Computed values

## amorphous In-Ga-Zn oxide (In:Ga:Zn = 1:2:1), O atom (bonded to 2 Ga and 1 Zn; 3.06 Å from the defect) at an O vacancy (charge +2; the missing O was bonded to 2 In and 1 Ga; nearest metals In at 2.4 Å, Ga at 2.6 Å, Ga at 2.8 Å, In at 3.0 Å and Ga at 3.2 Å)
r2SCAN results
remark: such values missed their lab check; a learned potential made the glass
NQCC C_Q for ¹⁷O: 5.27 MHz
asymmetry parameter η of the electric field gradient tensor: 0.51

## β-Si3N4(0001) surface with 6.0 NH2/nm² and 6.0 NH/nm², reaction N-H* + Hf(OMe)4 → N-Hf(OMe)3* + MeOH (first ligand exchange), 1.50 nm² surface cell
HSE06-D3(BJ)//r2SCAN+rVV10 results
remark: not checked against measurements
adsorption energy before reaction (negative if bound): -1.25 eV
overall reaction energy, from separated reactants to separated products: -0.05 eV
best-site reaction energy including product desorption, from separated reactants to separated products (best of the sites found): -0.52 eV
energy of the adsorbed products relative to the separated reactants, before desorption: -0.79 eV
product desorption energy: 0.74 eV

## a-InGaZnO4 (low density, 4.75 g/cc), O atom (neighbours Ga at 1.86 Å (which has 4 O), In at 2.04 Å (5 O), In at 2.12 Å (4 O); 2.6 Å from the defect) at an O vacancy holding one H (charge 0; as H on metal; the missing O was bonded to 2 In and 1 Ga; nearest metals Ga at 1.7 Å, In at 2.7 Å, Zn at 3.3 Å, Ga at 3.3 Å and In at 3.4 Å)
LAK on r2SCAN geometries results
remark: a learned potential made the glass
Ns↑ − Ns↓ in the atom's PAW sphere: 0.006 electrons
l = 1 projected spin population in the atom's PAW augmentation sphere: 0.053 electrons

## gas-phase dissociative ionization e⁻ + ZnH(OSiMe3) → ZnH⁺ + OSiMe3 + 2 e⁻
PBE0-D3(BJ)//ωB97X-D3(BJ) results
remark: not checked against measurements
thermochemical onset at 0 K: 12.31 eV

## the gas-phase reaction Se(OiPr)2 → SeH(OiPr) + Me2CO
r2SCAN-D4//PBE0-D3(BJ) results
remark: not checked against measurements
enthalpy of activation at 298 K (one step): 201.4 kJ mol⁻¹

## the gas-phase abstraction PtCl2(CO)2 + SiH3 → PtCl(CO)2 + SiH3Cl
transition-state theory with Eckart tunneling on r2SCAN-D4//ωB97X-D3(BJ) results
remark: not checked against measurements; in ωB97M-V at 300 °C it's limited by collisions, so only an upper bound; overstated, as the saddle lies below the reactants; strong spin-orbit coupling is left out
log10 of the high-pressure-limit rate constant (cm³ molecule⁻¹ s⁻¹) at 100 °C: -9.4
log10 of the high-pressure-limit rate constant (cm³ molecule⁻¹ s⁻¹) at 200 °C: -9.4
log10 of the high-pressure-limit rate constant (cm³ molecule⁻¹ s⁻¹) at 300 °C: -9.6
log10 of the high-pressure-limit rate constant (cm³ molecule⁻¹ s⁻¹) at 400 °C: -10.0

## t-phase ZrO2 (space group P42/nmc) with 6.25 cation% Si, coherent with the (001) plane of the polar phase at +1% biaxial strain, in its own most stable orientation, one SQS supercell (Zr30Si2O64)
r2SCAN+rVV10 results
remark: the tetragonal cell is distorted, and is tetragonal only on average
cell volume normalised by the number of cation sites: 34.28 Å3
half the trace of the in-plane stress tensor (tensile positive): 4.1 GPa

## LaZnSn (space group #194), r2SCAN-relaxed structure
PBEsol + Boltzmann transport with a constant mean free path results
remark: not checked against measurements
relative resistivity change in a transverse magnetic field (orbital effect, averaged over three axes, B times mean free path of 100 T nm): 1.4 %
relative resistivity change in a transverse magnetic field (orbital effect, averaged over three axes, B times mean free path of 1000 T nm): 66 %
longitudinal orbital magnetoresistance Δρ/ρ at Bℓ = 100 T nm, averaged over three axes: 0.27 %
longitudinal orbital magnetoresistance Δρ/ρ at Bℓ = 1000 T nm, averaged over three axes: 6.7 %

## Cu_Ni in NiAl(110) (Al/Ni-terminated, site depth 2.1 Å)
BEEF-vdW on rescaled rev-vdW-DF2 geometries results
remark: the same calculation in rev-vdW-DF2 missed its lab check on pure metals
incorporation energy of Cu in place of Ni with respect to crystalline Cu and ferromagnetic crystalline Ni: 0.79 eV
seg. energy (ref. like site at depth 4.2 Å, negative favors this site): -0.08 eV

## amorphous In-Ga-Zn-O (In:Ga:Zn = 5:1:6), Zn atom (bonded to 4 O; to 5 O without the defect; 3.43 Å from the defect) at interstitial H (charge -1; as a hydroxyl; nearest metals In at 2.2 Å, Zn at 2.4 Å, Zn at 2.5 Å, In at 2.5 Å and In at 2.9 Å)
r2SCAN results
remark: not checked against measurements; a learned potential made the glass; metals trap two of the electrons, and in HSE06 such forms are almost never as stable as charge +1; includes a lasting rearrangement of the glass; without the cell's charged background, about 0.2 eV higher per unit of positive charge; with the core hole its sign may differ
Zn 1s binding energy shift without final-state effects, relative to the Zn average in the defect-free film: -0.06 eV
initial-state contribution to the Zn 1s binding energy shift, referenced to the same atom with no defect present: 0.28 eV

## methylated a-SiO2 representing SiOCH, with surface densities of 2.8 nm⁻² for Si-CH3 and 1.4 nm⁻² for OH, RuO4 adsorbed on a full inhibitor layer of methanesulfonic acid (bound by MeSO3H + OH* → CH3SO3* + H2O; 0.7 per nm²), 1.45 nm² periodic slab, gas held at 10 Pa
transition-state theory on r2SCAN+rVV10 results
remark: not checked against measurements; one patch of a glass that a learned potential made; the slab may have a lower form; with estimated vibrations
log10 of the equilibrium fractional coverage by the intact molecule at 250 °C, ignoring reactions: -7.6

## sublimation of VOF3, layered solid with P21/c symmetry and 4 formula units per primitive unit cell
rev-vdW-DF2 results
remark: this method missed its lab check on differences between like compounds; the volume may be wrong, to judge by measurements
ZPE correction to the sublimation energy: -3.7 kJ mol⁻¹

## an isolated pair of neutral Ca and Hf atoms, lowest electronic state found, spin-unrestricted
scalar-relativistic PBE0 results
remark: unlike r2SCAN's
net unpaired electron count at an internuclear distance of 1.1 Å: 4
net unpaired electron count at an internuclear distance of 2 Å: 0.00

## gas-phase oxidative addition of CH3OH to CuCl to form CuH(CH3O)Cl
ωB97X-D3(BJ) results
remark: a species has a lower, rearranged form; a species is a high-lying triplet, not what would really form
r_O–H (broken bond, product geometry): 2.47 Å
MBO(O···H) for the cleaved bond in the product: 0.04
interatomic distance R(Cu-O) of the newly created bond in the product: 1.83 Å
MBO(Cu–O) for the new bond in the product: 0.72
interatomic distance R(Cu-H) of the newly created bond in the product: 1.56 Å
MBO(Cu–H) for the new bond in the product: 0.72

## amorphous hydrogenated silicon carbonitride (a-SiCN:H) containing 39 at.% hydrogen (Si36N22C28H54 model), reaction Si-N + H2 → Si-H + H-N of one molecule with one Si-N bond, one typical site, r(Si–N) = 1.78 Å, CN of attacked Si = 3 N + 1 C, CN of leaving N = 3 Si, θ(Si–N–Si) = 120°, 125° from the reacting bond
transition-state theory on r2SCAN+rVV10 results
remark: not checked against measurements; the glass is a bond-switching model; other bonds change too; the highest of 3 saddles; a higher saddle may lie on the way; no tunnelling or back reaction
lg A at 25 °C (prefactor A in s⁻¹, incl. ZPVE contribution): 10.6
log₁₀ k (k in s⁻¹, from the reactant complex, 400 °C): -6.7
log10 of the rate in s⁻¹, normalized per bond, at the equilibrium gas loading for 1 bar and 400 °C: -11.2
lg A at 400 °C (prefactor A in s⁻¹, incl. ZPVE contribution): 10.7
log₁₀ k (k in s⁻¹, from the reactant complex, 900 °C): 0.5
log10 of the rate in s⁻¹, normalized per bond, at the equilibrium gas loading for 1 bar and 900 °C: -3.8

## clean W(110), bis(cyclopentadienyl)dihydridomolybdenum adsorbed on a full inhibitor layer of bis(dimethylamino)dimethylsilane (bound by SiMe2(NMe2)2 → SiC4H12N* + C2H6N*; 1.3 per nm²), 1.48 nm² periodic slab, gas held at 10 Pa
transition-state theory on optB88-vdW//r2SCAN+rVV10 results
remark: not checked against measurements; with estimated vibrations
log10 of the equilibrium fractional coverage by the intact molecule at 250 °C, ignoring reactions: -6.1

## Cu (copper) (space group #225), Cl-N pair (Cl on Cu's site and interstitial N), supercell with 108 lattice sites
r2SCAN results
remark: not checked against measurements
E_bind for the most energetically favourable geometry found (positive if bound): 0.331 eV

## baddeleyite (zirconia), N at an interstitial site, charge state +1, C1 symmetry
PBEsol at r2SCAN's lattice results
mean separation of the defect's nitrogen atom from 2 neighbouring oxygen atoms: 1.471 Å

## B2 ScAl (space group Pm-3m), averaged over orientations, single crystal with fully diffuse surfaces
r2SCAN + a Boltzmann size-effect model results
remark: not checked against measurements; its bulk resistivity comes from a calculation that missed its lab check
ρ(295 K) of a square wire, w = h = 5 nm: 52.6 μΩ·cm
ρ(295 K) of a square wire, w = h = 10 nm: 33.3 μΩ·cm
ρ(295 K) of a square wire, w = h = 20 nm: 23.5 μΩ·cm
ρ(295 K) of a square wire, w = h = 50 nm: 17.8 μΩ·cm

## gas-phase reaction S(NH2)2 → S(NH2) + NH2
a collision-limit estimate on ωB97M(2)//PBE0-D3(BJ) results
remark: not checked against measurements
upper bound on log10(k∞/s⁻¹) at 200 °C: -9.5
upper bound on log10(k∞/s⁻¹) at 300 °C: -4.6
upper bound on log10(k∞/s⁻¹) at 400 °C: -1.1

## clean Ru(0001), reaction PhPO3H2 → C6H6O3P* + H* (by C-H scission; PhPO3H2 = phenylphosphonic acid), 1.01 nm² supercell
RPBE//r2SCAN+rVV10 results
remark: r2SCAN+rVV10 missed its lab check on barriers
activation barrier relative to the adsorbed state: 0.84 eV
ΔETS (vs. separated reactants): 0.04 eV

## Si(110), with one H on each top Si atom, etch step (*Si)(*SiH)2Si(OH) + H2O(g) + NH3(g) → (*Si)(*SiH)Si(OH)2 + *SiH2 + NH3(g) (H2O breaking the Si-Si chain bond, with NH3 as the proton's relay), 1.25 nm² cell
transition-state theory on HSE06-D3(BJ)//r2SCAN+rVV10 with a CCSD(T) cluster correction results
remark: r2SCAN+rVV10 missed its lab check on barriers
log10 of the rate constant in s⁻¹ for passage from the adsorbed state through the TS at 25 °C: -30.3
log10 of the rate constant in s⁻¹ for passage from the adsorbed state through the TS at 250 °C: -12.7
log10 of the rate constant in s⁻¹ for passage from the adsorbed state through the TS at 600 °C: -3.3

## Os (space group P63/mmc), O trapped at a vacancy, O next to 3 Os, including the vacancy's formation, O taken from O2 gas
RPBE on rescaled r2SCAN geometries results
remark: not checked against measurements
solution energy without ZPE correction: 2.57 eV
heat of solution with the ZPE correction calculated in r2SCAN: 2.62 eV

## wurtzite AlN co-doped with B (8.33% of cation sites) and Y (8.33% of cation sites), zero external stress, random alloy modelled by one Al40B4Y4N48 SQS
r2SCAN results
longitudinal acoustic velocity along c (open circuit): 10.07 km/s